Calculated properties

DFT (PBE) run on Mo5Ni in P-6m2 finished: volume = 15.2 Å3/atom
MACE-MPA-0 (machine-learned potential) run on Sr₂MoReO₆ in Fm3̄m (remark: without LO-TO splitting) finished: highest phonon wavenumber at q = 0 (without LO–TO splitting) = 785 cm^-1
HSE06@PBE run on Sb₂Se₂Te, 2D form, in-plane εxx = εyy = +1.6% (remark: doubtful) finished: E_vac − E_VBM = 5.71 eV
DFT (PBE) run on TiSi in Cmmm, -1% uniaxial strain along [010] (remark: without LO-TO splitting) finished: highest phonon wavenumber at q = 0 (without LO–TO splitting) = 351 cm^-1
LDA+SOC run on Nb₂CAs MAX phase, +2.4% (0001) biaxial strain, out-of-plane dimension fixed finished: average DOS within approximately ±0.2 eV of the Fermi level = 0.353 states/eV per atom
DFT (PBE) run on Fe₁₄CoNi in Pm3̄m finished: lattice parameter a = 5.688 Å
PBE+D3(BJ) run on TiSnS₄ in P3m1 finished: volume = 20.6 Å3/atom
DFT (PBE) run on ordered Ge₀.₇₅Si₀.₂₅ in R3̄m, +1% (0001) biaxial strain finished: volume = 23.3 Å3/atom
PBE+D3(BJ) run on ordered WS₁.₇₅Se₀.₂₅ in P3m1, +1% (0001) biaxial strain finished: lattice strain Δd/d0 of the (0001) planes = -0.326 %
LAK run on ordered LiTa₀.₅Nb₀.₅O₃ in Fm3̄m finished: conduction-band effective mass = 0.45 mₑ
PW91 run on Ga₂O₃ in P3₁21 finished: conduction-band effective mass = 0.30 mₑ; vs experiment: Ga2O3 (β, C2/m): electron mass = 0.28 m_e (single crystal, approximate)
GLLB-SC run on Hf₃Si₃N₈ in Imm2 finished: conduction-band effective mass = 0.47 mₑ
DFT (r2SCAN) run on Sr₂HfNbO₆ in P4/mmm finished: average DOS within approximately ±0.2 eV of the Fermi level = 0.235 states/eV per atom
DFT (r2SCAN) run on HfVO₄ in P4/mmm finished: formation energy per atom = -3.04 eV atom⁻¹
PBE+U run on CaCuVF₆ in P3̄1c finished: volume = 14.0 Å3/atom
PET-MAD-S 1.6 (machine-learned potential) run on ordered PbSe₀.₆Te₀.₄ in C2/m, +0.5% (001) biaxial strain finished: volume = 32.0 Å3/atom